Relaxed structures from a DFT study of a Si vacancy near the interface of SiO2 on relaxed Si0.5Ge0.5(001)

They can include metastable forms and reference structures, such as a clean host or a free molecule. Learned potentials proposed many of the starting structures, and made any amorphous part.

A periodic cell (Ge47H4O72Si88, charge -4), relaxed in r2SCAN:
211
Lattice="11.1006 0 0 0 11.1006 0 0.0499 0.6202 30.3851" pbc="T T T"
O 10.421 5.495 0.073
O 10.952 0.372 0.306
O 5.358 9.176 0.388
O 3.499 10.955 0.444
Ge 1.673 7.331 0.547
Ge 6.622 1.171 0.56
Si 4.705 4.801 0.734
Si 0.955 1.47 0.847
Si 6.622 6.319 0.762
Si 9.929 10.292 0.847
Si 9.52 4.439 0.939
Si 5.863 8.313 1.72
Si 2.69 0.299 1.864
Si 2.864 5.74 1.915
Ge 5.612 2.944 1.962
Ge 0.084 8.577 1.988
Si 8.231 0.176 2.079
Ge 10.975 3.041 2.15
Si 8.207 5.668 2.344
Ge 4.264 7.195 3.242
Ge 4.112 1.575 3.316
Si 6.992 9.726 3.32
Si 1.448 4.408 3.359
Ge 9.729 7.179 3.441
Si 1.538 9.879 3.369
Ge 9.621 1.542 3.514
Si 6.957 4.17 3.577
Si 2.769 2.981 4.732
Ge 5.534 11.164 4.662
Ge 5.528 5.681 4.767
Ge 0.112 5.797 4.832
Si 2.828 8.45 4.753
Ge 11.08 11.122 4.803
Si 8.411 8.596 4.853
Si 8.347 2.925 4.958
Ge 1.423 1.522 6.105
Ge 7.027 7.082 6.128
Si 4.132 9.87 6.111
Ge 6.93 1.457 6.17
Si 4.102 4.335 6.152
Si 9.741 4.386 6.183
Ge 1.328 7.357 6.343
Si 9.858 9.681 6.39
Ge 0.032 2.957 7.519
Ge 5.541 2.954 7.513
Si 2.724 5.717 7.466
Ge 5.57 8.515 7.486
Si 2.711 11.145 7.518
Si 8.356 11.158 7.481
Si 8.428 5.776 7.59
Ge 9.97 7.429 8.598
Ge 1.107 9.529 8.555
Ge 4.085 1.508 8.851
Ge 9.688 1.513 8.881
Si 1.42 4.346 8.901
Si 7.016 4.339 8.851
Ge 4.13 7.087 8.866
Si 6.98 9.865 8.896
Si 8.356 2.963 10.242
Ge 5.568 5.676 10.233
Ge 11.026 5.74 10.163
Si 2.731 8.53 10.178
Si 8.381 8.477 10.172
Ge 0.054 11.156 10.193
Si 2.774 2.958 10.252
Ge 5.543 11.23 10.254
Ge 1.405 1.548 11.634
Ge 6.989 1.565 11.643
Si 4.137 4.326 11.624
Si 9.713 4.327 11.624
Ge 1.427 7.047 11.585
Ge 6.988 7.118 11.603
Si 4.124 9.837 11.6
Si 9.657 9.88 11.579
Ge 11.063 8.475 12.914
Ge 5.587 3.034 13.021
Si 2.751 5.635 13.039
Si 8.312 5.667 12.984
Ge 5.536 8.497 13.025
Si 2.817 11.237 12.982
Si 8.35 11.222 13.02
Ge 0.026 2.999 13.059
Si 1.366 9.863 14.234
Ge 4.234 1.563 14.383
Ge 9.696 1.57 14.42
Ge 9.704 7.012 14.366
Ge 4.062 7.086 14.418
Si 7.009 9.829 14.386
Si 1.437 4.305 14.528
Si 6.929 4.44 14.466
Si 2.603 8.501 15.697
Ge 0.061 11.204 15.746
Si 8.302 3.016 15.761
Si 8.377 8.455 15.751
Ge 5.695 11.223 15.787
Si 2.799 2.851 15.871
Ge 0.048 5.748 15.929
Ge 5.5 5.835 15.926
Ge 3.724 10.237 16.841
Si 10.184 9.394 16.938
Si 1.987 0.828 16.953
Si 7.118 1.548 17.122
Si 0.817 7.751 17.076
Si 4.205 4.249 17.206
Si 6.94 7.309 17.24
Ge 9.793 4.163 17.273
H 10.768 3.105 17.818
O 8.335 0.934 18.098
O 7.605 6.221 18.262
O 6.362 8.456 18.313
H 3.896 9.857 18.311
Si 5.481 2.629 18.364
O 3.28 5.042 18.385
O 9.791 9.837 18.503
O 1.81 0.733 18.639
O 1.046 7.644 18.749
O 4.323 1.548 18.828
Si 8.789 5.444 19.029
Si 8.899 10.993 19.182
Si 2.882 1.53 19.543
O 0.868 5.167 19.548
Si 2.353 4.559 19.613
O 9.819 6.577 19.618
O 2.215 2.98 19.683
O 6.133 3.111 19.789
Si 0.318 6.668 19.803
Si 6.546 9.084 19.782
O 7.591 10.31 19.874
O 9.831 0.658 20.304
O 8.099 4.757 20.355
O 5.109 9.615 20.359
Si 6.658 4.202 20.828
O 5.544 5.376 20.92
O 7.053 7.956 20.863
O 3.159 0.989 21.039
O 2.952 4.995 21.052
O 3.873 7.412 21.107
O 0.655 7.117 21.328
Si 4.168 5.89 21.569
Si 4.313 8.894 21.573
Si 10.402 11.385 21.772
O 9.918 9.866 22.009
O 0.903 11.395 22.045
O 3.016 9.711 22.06
Si 2.504 11.247 22.23
O 6.806 3.462 22.256
Si 6.83 7.938 22.463
O 5.411 8.687 22.776
O 9.742 1.257 22.876
Si 0.515 6.867 22.907
O 6.844 6.429 23.026
O 4.181 5.782 23.187
O 10.983 5.427 23.278
O 7.994 8.676 23.262
Si 9.532 9.087 23.357
O 1.936 7.03 23.648
O 10.592 7.915 23.566
O 3.037 0.648 23.676
Si 6.49 3.045 23.775
O 5.089 2.267 23.91
Si 9.207 1.952 24.227
O 9.706 3.462 24.209
O 7.595 1.968 24.254
Si 3.189 6.31 24.359
Si 10.071 4.976 24.539
Si 7.131 5.909 24.538
O 9.582 10.008 24.644
Si 3.995 1.412 24.742
O 6.531 4.405 24.672
O 8.731 5.863 24.706
O 2.739 5.048 25.242
O 3.924 7.396 25.294
O 3.081 2.478 25.527
O 9.729 1.251 25.585
O 6.494 6.973 25.584
O 4.687 11.525 25.833
O 10.885 5.079 25.914
Si 10.124 10.815 25.897
O 0.632 10.672 26.008
Si 3.156 3.894 26.291
Si 5.163 7.568 26.33
O 5.234 9.131 26.752
O 4.608 4.172 26.927
Si 4.484 10.534 27.13
O 9.456 10.216 27.235
O 2.886 10.292 27.258
Si 1.423 10.923 27.414
O 2.152 3.864 27.522
Si 10.619 5.045 27.514
O 4.942 6.672 27.648
O 1.37 1.401 27.681
O 9.108 5.536 27.818
O 10.815 3.52 28.066
Si 5.168 5.125 28.121
O 6.723 4.71 28.214
O 0.587 6.068 28.172
Si 1.183 2.863 28.328
O 4.983 11.149 28.542
Si 10.149 9.686 28.615
O 0.61 10.167 28.577
O 10.213 8.091 28.74
Si 7.98 5.384 28.982
Si 0.184 7.045 29.429
O 4.428 4.944 29.532
O 7.439 6.781 29.625
H 7.351 2.275 29.663
O 9.325 10.329 29.823
O 1.589 2.827 29.867
O 8.573 4.418 30.145
Si 5.03 11.268 30.217
H 2.734 8.93 30.332

A periodic cell (Ge47H4O72Si88, charge -2), relaxed in r2SCAN:
211
Lattice="11.1006 0 0 0 11.1006 0 0.0499 0.6202 30.3851" pbc="T T T"
O 10.416 5.543 0.097
O 10.969 0.38 0.317
O 5.365 9.184 0.392
O 3.527 10.974 0.448
Ge 6.642 1.171 0.542
Ge 1.679 7.335 0.509
Si 4.699 4.794 0.72
Si 0.972 1.488 0.824
Si 6.616 6.314 0.751
Si 9.941 10.297 0.826
Si 9.521 4.453 0.916
Si 5.851 8.318 1.715
Si 2.714 0.331 1.847
Ge 5.622 2.941 1.936
Si 2.854 5.749 1.897
Ge 0.101 8.582 1.955
Si 8.243 0.177 2.06
Ge 10.982 3.06 2.124
Si 8.197 5.656 2.329
Ge 4.237 7.2 3.241
Ge 4.128 1.603 3.315
Si 1.459 4.408 3.341
Si 6.984 9.747 3.298
Si 1.536 9.91 3.325
Ge 9.725 7.176 3.377
Ge 9.607 1.584 3.475
Si 6.937 4.177 3.566
Ge 0.032 0.135 4.727
Si 2.775 2.996 4.736
Si 2.867 8.543 4.726
Ge 5.54 11.179 4.652
Ge 5.509 5.69 4.757
Ge 0.054 5.761 4.771
Si 8.37 8.541 4.784
Si 8.332 2.929 4.943
Ge 1.492 1.51 6.134
Ge 6.991 7.084 6.129
Si 4.131 9.946 6.13
Ge 6.932 1.471 6.17
Si 4.104 4.355 6.161
Si 9.742 4.353 6.178
Ge 1.41 7.241 6.173
Si 9.767 9.833 6.164
Ge 0.065 2.937 7.512
Ge 5.513 2.936 7.532
Si 2.731 5.739 7.519
Si 8.371 5.714 7.548
Ge 5.554 8.554 7.482
Si 8.366 11.184 7.512
Si 2.601 11.007 7.603
Ge 0.292 8.891 7.743
Ge 4.043 1.456 8.81
Ge 9.785 7.212 8.79
Ge 9.832 1.41 8.89
Si 1.423 4.332 8.915
Si 6.995 4.307 8.857
Ge 4.032 7.236 8.883
Si 6.985 9.865 8.907
Si 2.787 2.928 10.25
Ge 5.515 5.715 10.246
Ge 11.079 5.71 10.246
Si 8.343 8.487 10.25
Ge 0.261 10.893 10.213
Si 8.408 2.905 10.258
Si 2.626 8.729 10.299
Ge 5.547 11.252 10.253
Ge 1.434 1.5 11.635
Si 4.125 4.316 11.628
Ge 1.431 7.096 11.637
Ge 6.962 7.096 11.642
Si 9.694 9.844 11.625
Ge 7.001 1.557 11.657
Si 9.714 4.302 11.651
Si 4.166 9.885 11.665
Ge 5.599 3.039 13.029
Si 8.311 5.649 13.006
Ge 11.045 8.447 13.003
Si 8.367 11.223 13.032
Si 2.857 11.27 13.044
Ge 0.04 2.965 13.064
Si 2.763 5.632 13.053
Ge 5.545 8.491 13.067
Si 1.387 9.866 14.254
Ge 4.265 1.586 14.429
Ge 9.704 1.562 14.444
Ge 9.69 6.975 14.418
Ge 4.068 7.074 14.442
Si 7.028 9.832 14.407
Si 1.448 4.292 14.538
Si 6.934 4.433 14.49
Si 2.62 8.503 15.716
Si 8.317 3.015 15.783
Si 8.379 8.448 15.773
Ge 0.078 11.201 15.761
Ge 5.715 11.229 15.812
Si 2.819 2.861 15.897
Ge 5.508 5.829 15.947
Ge 0.052 5.718 15.953
Si 10.194 9.391 16.948
Ge 3.74 10.239 16.858
Si 2.003 0.833 16.968
Si 7.134 1.55 17.146
Si 0.833 7.738 17.082
Si 4.214 4.256 17.24
Ge 9.809 4.142 17.311
Si 6.944 7.308 17.262
H 10.782 3.073 17.832
O 8.362 0.924 18.087
O 7.62 6.198 18.244
O 6.366 8.447 18.326
H 3.92 9.862 18.325
Si 5.494 2.628 18.395
O 3.286 5.063 18.393
O 9.8 9.828 18.504
O 1.822 0.738 18.642
O 1.055 7.639 18.744
O 4.332 1.543 18.827
Si 8.796 5.443 19.048
Si 8.913 10.988 19.19
Si 2.893 1.535 19.555
Si 2.36 4.57 19.626
O 0.873 5.172 19.55
O 9.826 6.586 19.602
O 2.233 2.99 19.663
O 6.153 3.104 19.809
Si 0.325 6.673 19.812
Si 6.552 9.085 19.797
O 7.595 10.313 19.862
O 9.848 0.658 20.296
O 8.105 4.763 20.366
O 5.114 9.617 20.361
Si 6.666 4.205 20.851
O 5.547 5.374 20.919
O 7.066 7.96 20.871
O 3.163 0.999 21.047
O 2.957 5 21.063
O 3.882 7.415 21.106
O 0.655 7.135 21.327
Si 4.177 5.896 21.576
Si 4.318 8.896 21.58
Si 10.407 11.391 21.774
O 9.908 9.876 22.006
O 0.907 11.394 22.046
O 3.022 9.716 22.061
Si 2.508 11.249 22.237
O 6.818 3.471 22.275
Si 6.837 7.94 22.474
O 5.417 8.689 22.78
O 9.743 1.272 22.864
Si 0.524 6.889 22.912
O 6.847 6.429 23.03
O 4.194 5.791 23.194
O 10.993 5.449 23.28
O 8.001 8.675 23.275
Si 9.534 9.1 23.36
O 1.952 7.05 23.637
O 10.608 7.941 23.573
O 3.041 0.653 23.68
Si 6.5 3.049 23.794
O 5.092 2.283 23.921
Si 9.212 1.968 24.216
O 9.687 3.485 24.179
O 7.6 1.965 24.267
Si 3.195 6.324 24.357
Si 10.07 4.989 24.528
Si 7.14 5.916 24.544
O 9.584 10.032 24.641
Si 3.995 1.425 24.742
O 6.548 4.41 24.692
O 8.741 5.888 24.713
O 2.731 5.062 25.234
O 3.926 7.405 25.3
O 3.075 2.485 25.528
O 9.766 1.282 25.572
O 6.498 6.977 25.592
O 4.685 11.539 25.838
O 10.881 5.065 25.911
Si 10.138 10.841 25.884
O 0.644 10.675 26.011
Si 3.144 3.906 26.277
Si 5.168 7.58 26.327
O 5.244 9.141 26.755
O 4.592 4.187 26.927
Si 4.491 10.541 27.122
O 9.461 10.253 27.228
O 2.897 10.301 27.284
Si 1.43 10.928 27.414
O 2.136 3.881 27.509
Si 10.607 5.04 27.502
O 1.371 1.404 27.694
O 4.946 6.692 27.657
O 9.099 5.546 27.813
O 10.802 3.523 28.079
Si 5.15 5.142 28.111
O 6.702 4.714 28.237
O 0.569 6.064 28.177
Si 1.178 2.874 28.313
O 5.002 11.155 28.54
Si 10.15 9.705 28.594
O 0.613 10.173 28.583
O 10.202 8.108 28.731
Si 7.97 5.395 28.968
Si 0.166 7.057 29.407
O 4.405 4.967 29.529
O 7.435 6.793 29.629
H 7.39 2.29 29.666
O 9.329 10.339 29.818
O 1.595 2.849 29.857
O 8.576 4.433 30.135
Si 5.047 11.273 30.197
H 2.747 8.947 30.333

A periodic cell (Ge47H4O72Si88, charge -1, net moment 1 μB), relaxed in r2SCAN:
211
Lattice="11.1006 0 0 0 11.1006 0 0.0499 0.6202 30.3851" pbc="T T T"
O 10.419 5.553 0.107
O 10.951 0.375 0.327
O 5.359 9.191 0.405
O 3.522 10.977 0.44
Ge 6.635 1.168 0.532
Ge 1.678 7.333 0.495
Si 4.695 4.786 0.705
Si 6.614 6.308 0.736
Si 0.959 1.485 0.811
Si 9.927 10.288 0.824
Si 9.518 4.457 0.905
Si 5.856 8.31 1.707
Si 2.706 0.33 1.831
Ge 5.623 2.939 1.928
Si 2.853 5.743 1.878
Ge 0.097 8.574 1.942
Si 8.224 0.175 2.056
Ge 10.974 3.059 2.111
Si 8.189 5.654 2.323
Ge 4.247 7.18 3.222
Ge 4.123 1.598 3.302
Si 1.456 4.401 3.32
Si 6.979 9.743 3.306
Si 1.533 9.904 3.304
Ge 9.72 7.176 3.364
Ge 9.588 1.593 3.454
Si 6.935 4.173 3.558
Ge 0.017 0.139 4.682
Si 2.784 3.005 4.716
Ge 0.04 5.742 4.744
Si 2.866 8.517 4.683
Ge 5.529 11.184 4.654
Ge 5.515 5.683 4.754
Si 8.375 8.536 4.782
Si 8.324 2.931 4.942
Ge 1.438 1.548 6.08
Ge 6.995 7.084 6.128
Ge 1.435 7.195 6.119
Si 4.129 9.889 6.108
Si 9.773 9.858 6.141
Ge 6.936 1.459 6.17
Si 4.111 4.345 6.159
Si 9.737 4.357 6.173
Ge 0.051 2.95 7.517
Ge 5.509 2.916 7.527
Si 2.742 5.726 7.512
Si 8.396 5.739 7.549
Ge 5.559 8.541 7.494
Si 2.6 11.065 7.482
Si 8.377 11.185 7.517
Ge 0.345 8.867 7.616
Ge 4.027 1.442 8.844
Ge 9.834 7.243 8.818
Ge 9.827 1.423 8.9
Si 1.429 4.332 8.911
Si 7 4.308 8.861
Ge 4.041 7.216 8.887
Si 6.991 9.866 8.905
Si 2.786 2.94 10.265
Si 8.402 2.91 10.268
Ge 5.528 5.713 10.256
Ge 11.096 5.704 10.258
Si 8.362 8.511 10.255
Ge 0.251 10.997 10.283
Ge 5.549 11.236 10.263
Si 2.651 8.648 10.352
Si 4.14 4.317 11.639
Ge 6.979 7.104 11.642
Si 9.709 9.857 11.643
Ge 1.448 1.545 11.688
Ge 6.999 1.556 11.664
Si 9.71 4.307 11.658
Ge 1.429 7.064 11.681
Si 4.165 9.878 11.678
Ge 5.606 3.037 13.042
Si 8.316 5.656 13.016
Ge 11.052 8.45 13.02
Si 8.373 11.231 13.045
Ge 0.034 2.99 13.096
Si 2.779 5.619 13.08
Ge 5.556 8.49 13.074
Si 2.865 11.272 13.06
Si 1.394 9.87 14.266
Ge 4.272 1.585 14.442
Ge 9.695 6.976 14.43
Si 7.036 9.834 14.416
Ge 9.704 1.569 14.462
Si 6.94 4.436 14.499
Ge 4.081 7.074 14.454
Si 1.454 4.298 14.568
Si 2.629 8.505 15.723
Si 8.32 3.023 15.799
Si 8.384 8.449 15.781
Ge 0.083 11.205 15.769
Ge 5.72 11.229 15.82
Si 2.827 2.858 15.91
Ge 0.054 5.724 15.972
Ge 5.516 5.827 15.959
Ge 3.748 10.239 16.867
Si 2.009 0.831 16.979
Si 10.197 9.396 16.956
Si 0.839 7.745 17.091
Si 7.135 1.552 17.155
Ge 9.813 4.146 17.33
Si 4.22 4.257 17.252
Si 6.949 7.308 17.272
H 10.791 3.073 17.831
O 8.367 0.92 18.081
O 7.623 6.193 18.246
O 6.369 8.449 18.324
H 3.932 9.86 18.332
Si 5.497 2.628 18.411
O 3.281 5.07 18.385
O 9.801 9.83 18.507
O 1.828 0.732 18.647
O 1.06 7.65 18.747
O 4.331 1.547 18.837
Si 8.799 5.452 19.064
Si 8.912 10.99 19.196
O 0.871 5.184 19.544
Si 2.889 1.541 19.564
O 2.223 2.995 19.64
Si 2.356 4.576 19.622
O 9.829 6.601 19.599
O 6.174 3.103 19.812
Si 0.328 6.685 19.818
Si 6.549 9.086 19.8
O 7.59 10.316 19.857
O 9.845 0.662 20.297
O 8.11 4.772 20.38
O 5.107 9.615 20.354
Si 6.671 4.207 20.862
O 5.545 5.369 20.915
O 7.064 7.961 20.871
O 3.152 1.015 21.057
O 2.958 4.995 21.056
O 3.881 7.411 21.102
O 0.659 7.146 21.329
Si 4.176 5.893 21.575
Si 4.312 8.895 21.576
Si 10.4 11.392 21.778
O 3.014 9.718 22.046
O 9.895 9.877 22.003
O 0.9 11.391 22.048
Si 2.5 11.248 22.239
O 6.819 3.471 22.283
Si 6.83 7.94 22.476
O 5.411 8.694 22.775
O 9.736 1.273 22.865
Si 0.523 6.897 22.914
O 6.833 6.429 23.031
O 4.187 5.785 23.19
O 10.989 5.456 23.27
O 7.996 8.668 23.278
Si 9.528 9.102 23.36
O 1.951 7.053 23.64
O 10.609 7.95 23.575
O 3.039 0.641 23.683
Si 6.498 3.048 23.803
O 5.092 2.275 23.923
Si 9.214 1.97 24.221
O 9.7 3.484 24.18
O 7.603 1.972 24.281
Si 3.192 6.321 24.355
Si 10.069 4.992 24.518
Si 7.134 5.914 24.543
O 9.572 10.037 24.639
Si 3.992 1.418 24.74
O 6.538 4.411 24.696
O 8.736 5.883 24.704
O 2.728 5.06 25.233
O 3.928 7.4 25.299
O 3.068 2.478 25.525
O 9.773 1.283 25.576
O 6.502 6.974 25.598
O 4.679 11.533 25.84
O 10.883 5.08 25.902
Si 10.133 10.84 25.882
O 0.637 10.66 26.015
Si 3.14 3.9 26.27
Si 5.167 7.574 26.327
O 5.239 9.134 26.762
O 4.59 4.174 26.923
Si 4.485 10.533 27.119
O 9.452 10.254 27.228
O 2.891 10.295 27.295
Si 1.423 10.921 27.414
O 2.135 3.877 27.506
Si 10.606 5.041 27.489
O 1.362 1.399 27.691
O 4.942 6.684 27.657
O 9.099 5.551 27.808
O 10.795 3.524 28.066
Si 5.147 5.132 28.1
O 6.699 4.706 28.236
O 0.567 6.059 28.179
Si 1.169 2.871 28.298
O 5 11.149 28.539
Si 10.141 9.706 28.59
O 0.604 10.175 28.591
O 10.196 8.108 28.732
Si 7.968 5.392 28.955
Si 0.16 7.056 29.398
O 4.404 4.952 29.523
O 7.435 6.79 29.624
H 7.398 2.296 29.67
O 1.576 2.846 29.85
O 9.316 10.331 29.819
O 8.576 4.435 30.129
Si 5.041 11.272 30.187
H 2.751 8.953 30.344

A periodic cell (Ge47H4O72Si88), relaxed in r2SCAN:
211
Lattice="11.1006 0 0 0 11.1006 0 0.0499 0.6202 30.3851" pbc="T T T"
H 2.736 8.317 0.002
O 10.461 5.534 0.149
O 10.954 0.42 0.362
O 5.366 9.201 0.432
Ge 1.69 7.33 0.519
O 3.535 10.99 0.457
Ge 6.649 1.172 0.551
Si 4.694 4.802 0.736
Si 0.97 1.526 0.835
Si 6.613 6.322 0.773
Si 9.941 10.314 0.829
Si 9.527 4.464 0.936
Si 5.839 8.328 1.743
Si 2.714 0.35 1.838
Ge 5.631 2.946 1.938
Si 2.85 5.752 1.932
Ge 0.118 8.598 1.946
Si 8.243 0.178 2.08
Ge 10.983 3.079 2.174
Si 8.205 5.677 2.348
Ge 4.12 1.614 3.312
Ge 4.214 7.214 3.274
Si 6.982 9.757 3.325
Si 1.536 9.927 3.328
Si 1.457 4.425 3.406
Ge 9.746 7.205 3.374
Ge 9.614 1.582 3.498
Si 6.94 4.189 3.561
Ge 5.529 0.103 4.653
Ge 5.505 5.694 4.747
Ge 0.044 0.127 4.753
Si 2.779 2.973 4.775
Ge 0.046 5.821 4.823
Si 8.379 8.537 4.79
Si 2.851 8.581 4.758
Si 8.334 2.945 4.938
Ge 6.907 1.499 6.143
Ge 7.012 7.071 6.104
Ge 1.474 1.477 6.203
Si 4.095 4.367 6.154
Si 9.755 4.361 6.171
Si 4.171 9.921 6.16
Si 9.726 9.886 6.186
Ge 1.434 7.302 6.268
Ge 0.057 2.957 7.517
Ge 5.541 2.985 7.502
Si 2.746 5.732 7.537
Si 8.354 5.685 7.524
Ge 5.612 8.526 7.471
Si 8.305 11.231 7.499
Si 2.815 11.121 7.674
Ge 0.036 8.793 7.845
Ge 9.715 1.509 8.845
Ge 4.159 1.548 8.886
Si 1.429 4.331 8.916
Si 7.005 4.304 8.869
Ge 4.174 7.129 8.851
Ge 9.685 7.119 8.889
Si 6.988 9.867 8.906
Ge 0.043 10.949 10.014
Si 2.861 8.607 10.199
Si 2.787 2.94 10.26
Si 8.386 2.937 10.272
Ge 5.558 5.66 10.27
Ge 11.099 5.684 10.27
Si 8.284 8.468 10.283
Ge 5.607 11.267 10.282
Ge 1.428 1.42 11.527
Si 4.131 4.309 11.641
Ge 1.455 7.138 11.567
Si 9.679 9.823 11.588
Si 4.205 9.885 11.64
Ge 7.027 1.576 11.685
Si 9.721 4.29 11.663
Ge 6.946 7.066 11.679
Ge 0.046 2.901 13.016
Ge 5.603 3.038 13.042
Si 8.327 5.639 13.02
Si 2.773 5.658 13.022
Ge 11.074 8.464 12.96
Si 2.843 11.235 12.992
Si 8.394 11.224 13.023
Ge 5.541 8.477 13.078
Si 1.395 9.86 14.243
Ge 9.721 1.543 14.447
Ge 4.253 1.563 14.389
Ge 9.716 6.983 14.39
Ge 4.064 7.069 14.446
Si 7.044 9.829 14.39
Si 1.453 4.277 14.483
Si 6.943 4.428 14.498
Si 2.622 8.5 15.709
Si 8.334 3.009 15.778
Si 8.392 8.444 15.753
Ge 0.091 11.186 15.757
Ge 5.72 11.23 15.783
Si 2.827 2.853 15.857
Ge 0.06 5.701 15.921
Ge 5.514 5.822 15.942
Ge 3.755 10.235 16.84
Si 10.197 9.381 16.947
Si 2.015 0.829 16.953
Si 7.143 1.547 17.137
Si 0.84 7.721 17.073
Si 4.217 4.243 17.219
Ge 9.824 4.136 17.303
Si 6.954 7.303 17.253
H 10.811 3.064 17.787
O 8.37 0.902 18.054
O 7.632 6.176 18.204
O 3.274 5.057 18.341
O 6.382 8.442 18.305
H 3.949 9.852 18.3
Si 5.495 2.619 18.391
O 9.801 9.821 18.492
O 1.836 0.727 18.616
O 1.062 7.618 18.722
O 4.337 1.525 18.8
Si 8.798 5.437 19.041
Si 8.913 10.983 19.187
Si 2.9 1.527 19.544
O 0.87 5.155 19.508
O 2.244 2.984 19.609
Si 2.362 4.565 19.592
O 9.832 6.581 19.573
O 6.147 3.11 19.794
Si 0.331 6.654 19.801
Si 6.547 9.081 19.788
O 7.586 10.313 19.837
O 9.84 0.657 20.288
O 8.102 4.754 20.347
O 5.1 9.607 20.326
Si 6.659 4.209 20.846
O 5.55 5.385 20.898
O 7.064 7.962 20.86
O 3.165 1.009 21.037
O 2.966 4.996 21.018
O 3.872 7.417 21.091
O 0.667 7.097 21.313
Si 4.174 5.899 21.558
Si 4.305 8.901 21.561
Si 10.402 11.395 21.773
O 3.009 9.726 22.033
O 9.922 9.873 21.995
O 0.904 11.42 22.03
Si 2.502 11.258 22.23
O 6.802 3.475 22.267
Si 6.83 7.956 22.468
O 5.408 8.707 22.757
O 9.725 1.264 22.865
Si 0.522 6.86 22.902
O 6.833 6.448 23.029
O 4.179 5.779 23.172
O 10.999 5.418 23.275
O 7.992 8.702 23.26
Si 9.538 9.09 23.344
O 10.582 7.902 23.532
O 1.942 7.036 23.638
O 3.039 0.651 23.674
Si 6.485 3.056 23.792
O 5.077 2.288 23.925
Si 9.199 1.957 24.223
O 9.705 3.464 24.214
O 7.588 1.977 24.263
Si 3.194 6.313 24.347
Si 10.068 4.979 24.526
Si 7.132 5.92 24.537
O 9.629 9.996 24.64
Si 3.988 1.42 24.744
O 6.525 4.42 24.683
O 8.734 5.872 24.694
O 2.749 5.05 25.234
O 3.933 7.395 25.286
O 9.73 1.251 25.579
O 3.067 2.468 25.552
O 6.506 6.978 25.601
O 4.68 11.531 25.84
O 10.869 5.095 25.917
Si 10.138 10.822 25.888
O 0.646 10.697 26.041
Si 3.141 3.897 26.284
Si 5.166 7.575 26.321
O 5.23 9.134 26.765
O 4.582 4.168 26.963
Si 4.489 10.539 27.124
O 9.462 10.22 27.232
O 2.896 10.32 27.326
Si 1.426 10.939 27.444
O 2.121 3.89 27.511
Si 10.594 5.059 27.502
O 4.939 6.689 27.657
O 1.356 1.409 27.76
O 9.09 5.57 27.84
O 10.784 3.544 28.089
Si 5.136 5.146 28.123
O 0.557 6.079 28.191
Si 1.16 2.898 28.323
O 6.686 4.717 28.286
Si 10.145 9.706 28.607
O 0.61 10.165 28.609
O 5.018 11.147 28.55
O 10.182 8.114 28.808
Si 7.961 5.409 28.986
Si 0.165 7.057 29.426
O 4.389 4.998 29.554
H 7.422 2.314 29.704
O 7.429 6.807 29.663
O 9.327 10.371 29.825
O 1.565 2.908 29.88
O 8.577 4.456 30.165
Si 5.051 11.276 30.193
